Computed values

HSE06 on r²SCAN geometries gives an O atom (bonded to 2 Ga and 1 Zn; 3.29 Å from the defect) at interstitial H (charge -1; as a hydroxyl; nearest metals Zn at 2.3 Å, Zn at 2.4 Å, Ga at 3.0 Å, In at 3.0 Å and Zn at 3.0 Å) in amorphous InGaZnO4 of low density (5.53 g/cm³) (remark: such values missed their lab check; a learned potential made the glass; metals trap two of the electrons, and in HSE06 such forms are almost never as stable as charge +1; includes a lasting rearrangement of the glass) a ¹⁷O C_Q of 5.85 MHz.